1. BaSr₂Ti₂SnO₉ (P3m1), biaxially strained by +2% in the (11-20) plane: rigid-ion Morse (force field) average volume per atom 13.1 Å³ per atom